Simulation summary

[rVV10] orthorhombic Ta2MoVS8 [Pmm2]: magnetic moment = 0.15 μB/atom
[BEEF-vdW] monoclinic Mn6SSe2Te3 [Pm] (remark: not the ground state): magnetic moment = 2.48 μB/atom